Calculated properties

low-density amorphous InGaZnO4 (5.53 g/cm³) with one O atom replaced by F, charge -1, as a fluoride ion, with two electrons trapped near it, with F bonded to Ga at 1.89 Å, Zn at 2.08 Å
functional: r²SCAN
remark: a learned potential made the glass
harmonic wavenumber of the highest localised defect vibration (host immobilised): 440 1/cm
QTAIM charge of that F atom: -0.81 e